Task: estimate the optB86b-vdW result for wurtzite LiCl.
Answer: energy relative to the rock-salt phase 15.56 meV per atom

Q: What does DFT-LDA give for N1 Sc1 (P6$_{3}$/mmc, #194) (remark: doubtful: it includes the strain energy of another functional's geometry)?
A: The energy relative to the rock-salt phase is 359.4 meV per atom.

Task: estimate the DFT (PBEsol) result for GeTe (P63/mmc) (remark: doubtful: it includes the strain energy of another functional's geometry).
Answer: energy relative to the rock-salt phase 61.73 meV per atom

Task: estimate the DFT (PBE) result for Ba1 S1 (P6$_{3}$/mmc, #194) (started as wurtzite).
Answer: energy relative to the rock-salt phase 99.76 meV per atom

Q: What does PET-OMAD-S (machine-learned potential) give for NbN (P63mc)?
A: The energy relative to the rock-salt phase is 303.7 meV per atom.

Q: What does rSCAN give for rock-salt AgCl (Fm$\bar{3}$m, #225) (started as P21/m)?
A: The energy relative to the rock-salt phase is 0.00 meV per atom.

Task: estimate the WC result for As1 Sc1 (P6$_{3}$/mmc, #194) (started as wurtzite) (remark: doubtful: it includes the strain energy of another functional's geometry).
Answer: energy relative to the rock-salt phase 261.1 meV per atom

Task: estimate the SCAN result for zinc-blende CdTe (F-43m) (remark: doubtful: it includes the strain energy of another functional's geometry).
Answer: energy relative to the rock-salt phase -171.1 meV per atom

Task: estimate the PET-OMAD-S (machine-learned potential) result for Ge1 Se1 (Ibam, #72) (remark: doubtful: it includes the strain energy of another functional's geometry).
Answer: energy relative to the rock-salt phase 91.66 meV per atom

Q: What does WC give for zinc-blende PbTe (F-43m) (remark: doubtful: it includes the strain energy of another functional's geometry)?
A: The energy relative to the rock-salt phase is 293.4 meV per atom.

Task: estimate the PET-OMAD-S (machine-learned potential) result for GeS (P63mc) (remark: doubtful: it includes the strain energy of another functional's geometry).
Answer: energy relative to the rock-salt phase 151.5 meV per atom

Q: What does PET-MAD-S 1.6 (machine-learned potential) give for clausthalite (PbSe) (started as Pnma) (remark: doubtful: it includes the strain energy of another functional's geometry)?
A: The energy relative to the rock-salt phase is -0.11 meV per atom.

Q: What does PET-MAD-S 1.6 (machine-learned potential) give for Cl1 Cs1 (F$\bar{4}$3m, #216)?
A: The energy relative to the rock-salt phase is 123.6 meV per atom.

Task: estimate the DFT (PBEsol) result for wurtzite MgO (P6$_{3}$mc, #186) (remark: doubtful: it includes the strain energy of another functional's geometry).
Answer: energy relative to the rock-salt phase 115.1 meV per atom

Task: estimate the DFT (PBEsol) result for galena (PbS) (Fm-3m) (started as R3m).
Answer: energy relative to the rock-salt phase 0.00 meV per atom, Poisson's ratio from the Hill-averaged bulk and shear moduli 0.267, aggregate compressional wave velocity V$_{P}$ 3.682 km/s, transverse acoustic velocity v$_{T}$ in polycrystalline form 2.075 km/s and Debye characteristic temperature from elastic data 232.8 K
In the lab, PbS (Fm-3m) shows a Poisson's ratio of 0.28 (galena, isotropic mean value for mineral), a longitudinal speed of sound of 3460 m/s (NaCl type), a transverse speed of sound of 1900 m/s (300 K, ultrasonic pulse-echo) and a Debye temperature of 227 K (cubic, single crystal).

Task: estimate the revPBE result for C1 Ti1 (P6$_{3}$/mmc, #194) (remark: doubtful: it includes the strain energy of another functional's geometry).
Answer: energy relative to the rock-salt phase 225.4 meV per atom

Q: What does MACE-MPA-0 (machine-learned potential) give for O1 Sr1 (P6$_{3}$/mmc, #194) (started as P63/mmc)?
A: The energy relative to the rock-salt phase is 47.06 meV per atom.

Task: estimate the r2SCAN+D3(BJ) result for CsCl-type CsBr.
Answer: energy relative to the rock-salt phase -23.66 meV per atom

Q: What does r2SCAN+D3(BJ) give for F1 Li1 (F$\bar{4}$3m, #216)?
A: The energy relative to the rock-salt phase is 71.21 meV per atom.

Q: What does DFT (PBE) give for Sm1 Te1 (P6$_{3}$/mmc, #194) (started as NiAs type) (remark: doubtful: it includes the strain energy of another functional's geometry)?
A: The energy relative to the rock-salt phase is 33.11 meV per atom.